{"compound": "a-InGaZnO₄ (low density, 5.53 g/cc)", "system": "Zn atom (neighbours O at 1.96, 1.99, 2.02 and 2.04 Å; nearest metal In at 2.99 Å; 2.67 Å from the defect) at interstitial H (charge +1; as a hydroxyl; nearest metals Zn at 2.4 Å, Zn at 2.5 Å, Zn at 2.7 Å, In at 3.1 Å and Ga at 3.4 Å)", "method": "HSE06 on r2SCAN geometries", "remark": "such values missed their lab check; a learned potential made the glass; includes a lasting rearrangement of the glass", "⁶⁷Zn NQCC (C_Q) [MHz]": 10.9, "EFG asymmetry parameter η": 0.86}